DFT results

With r2SCAN molecular dynamics, we obtain for the recoil ejection of SiF2(OH) from the surface of α-cristobalite SiO2(101) with 4.9 F per nm², then modified (added HF: 3.7 per nm²) (kick along the outward normal to the group SiF2(OH) as a whole, which has 1 Si-O bond to the surface and whose Si lies 1.03 Å below the highest atom, 1.63 nm² cell at 0 K) (remark: not checked against measurements) an outward kinetic energy left to the SiF2(OH) once it has escaped (estimated after a recoil of 13.49 eV) of 0.69 eV and an outward kinetic energy left to the SiF2(OH) once it has escaped (estimated after a recoil of 15.12 eV) of 3.19 eV.

With r2SCAN+rVV10//rev-vdW-DF2, we obtain for CH3NC on Al/Ru-terminated RuAl(110) (remark: the same calculation in rev-vdW-DF2 missed its lab check; the slab's lower magnetic state isn't used) a formation energy (against CH4(g), NH3(g) and H2(g)) of 2.13 eV.

With HSE06 on r2SCAN geometries, we obtain for orthorhombic Pmc2₁ MgZnO2 with F at 2.6×10²¹ cm⁻³ on 6.25% of O sites (ordered alloy, periodic array of neutral dopants, site beside 2 Mg and 2 Zn, at the undoped r2SCAN lattice, site symmetry m, no spin-orbit coupling) (remark: this method missed its lab check; another form is close in energy, and other methods may prefer it) a rise of the absorption edge (undoped host with as many electrons in rigid bands) of 1.617 eV, an optical effective mass (undoped host with as many electrons in rigid bands) of 0.575 m_e and a unscreened plasma energy (undoped host with as many electrons in rigid bands) of 2.52 eV.

With PBEsol on HSE06 geometries, we obtain for hydrogen in an interstitial position adjacent to zirconium-site magnesium in baddeleyite (zirconium(IV) oxide) (charge 0, spin 1/2, about C1 symmetry, nucleus: O with 3 Zr at 2.08 to 2.17 Å and 1 O at 2.35 Å, 2.35 Å from the atom with the most spin) (remark: this charge is never the stable one) an isotropic ¹⁷O hyperfine coupling a of -27.2 MHz, an axial ¹⁷O hyperfine coupling b (A∥ = a + 2b) of -40.4 MHz, a quadrupole coupling eQVzz/h of ¹⁷O of -3.87 MHz and a net spin on the atom (in its Voronoi cell) of 0.262 electrons.

Calculations on zinc-site tin adjacent to oxygen-site nitrogen in wurtzite zinc monoxide (No. 186) (charge +1, Cs symmetry, local vibrational mode: the only one found about its light atoms, mainly a stretch of Sn-N) with DFT-r2SCAN yield a share of the mode's kinetic energy (on the defect's N) of 0.90, a share of the mode's kinetic energy (on a Sn 1.97 Å from the defect's N) of 0.06 and an angle of the motion from the c axis (for the defect's N) of 74 degrees.

With RPBE on rescaled r2SCAN geometries, we obtain for helium diffusing interstitially in WSi2 (tungsten silicide) (No. 139) (remark: not checked against measurements) a migration barrier for diffusion within the (001) plane (without zero-point energy) of 0.62 eV and a migration barrier for diffusion within the (001) plane (with zero-point energy from r2SCAN) of 0.55 eV.

With rev-vdW-DF2//r2SCAN+rVV10, we obtain for the reaction OH(surface) + HF(g) → F(surface) + H2O(g) on GaN(10-10) with one OH on each top Ga and one H on each top N, after 6.1 OH per nm² are replaced by F (0.99 nm² cell) (remark: not checked against measurements) a mean reaction energy (from zero up to this coverage) of -0.22 eV and a mean reaction energy (from 4.1 per nm² up to this coverage) of -0.21 eV.

With DFT-r2SCAN, we obtain for a C DB with three Si nearest neighbours near the interface of SiO2/4H-SiC, polar faces (0.8 Å into the 4H-SiC from interface 2, the C face, (000-1), of 4H-SiC against SiO2, total charge 0, reaction: C-H + NH3 → C-NH2 + H2) (remark: one path at one site in one model; not checked against measurements) a forward barrier of 4.81 eV, a reverse barrier of 3.10 eV and a reaction energy (final less initial state) of 1.71 eV.

Calculations on a surface Hf atom (bonded to 7 O, and to O of the adsorbate; 4.6 Å below the adsorbate-free surface's top heavy atom) beside reacted HCOOH (split into CHO2 (on Hf) and H (on O)) on amorphous HfO2 with 6.7 F atoms/nm² (coverage 0.84 per nm²) with PBEsol ΔSCF on r2SCAN+rVV10 geometries (remark: its lab check passed, but had no case like this; one small patch, and a learned potential made the glass; the surface is metastable, as it has a lower form; its calibration, in a metal, may not carry over; other products may be lower; less sure for a transition metal in a compound) yield a core-level Hf 4f7/2 binding energy (from the vacuum level of the adsorbate-free surface, calibrated to one measured line) of 21.38 eV.

Calculations on a single Mo adatom on the Al(111) surface whose outermost layer is one-quarter Sn with RPBE (remark: not checked against measurements; the adatom is metastable, as it's lower once it enters or rearranges the surface; the adatom is partly embedded, or the surface buckles under it; the added element's arrangement is assumed) yield a hopping diffusion barrier in the easiest direction of 1.217 eV and a barrier for exchange with a surface atom of 0.450 eV.

With DFT-HSE06, we obtain for oxygen-site nitrogen adjacent to yttrium-site germanium in cubic yttrium sesquioxide (charge +1, spin 1/2, on the Y site with 6 O at a mean 2.28 Å, about C1 symmetry, nucleus: O with 1 Ge at 1.83 Å and 3 Y at 2.38 to 2.48 Å, 2.84 Å from the atom with the most spin) a net p spin on the atom (in its PAW sphere) of 0.017 electrons.

Calculations on a phosphorus vacancy adjacent to gallium-site zinc in zincblende gallium monophosphide (No. 216) (in its lowest form at each charge) with DFT-HSE06 (remark: not checked against measurements) yield a relaxation volume (charge 0) of -8.1 Å³, a slope of the formation energy with tensile biaxial strain in the (001) plane (charge 0, minimum over orientations) of 28 meV/%, a slope of the formation energy with tensile biaxial strain in the (001) plane (charge 0, maximum over orientations) of 95 meV/%, a slope of the formation energy with tensile strain under uniaxial stress along [110] (charge 0, minimum over orientations) of 3 meV/% and a slope of the formation energy with tensile strain under uniaxial stress along [110] (charge 0, maximum over orientations) of 90 meV/%.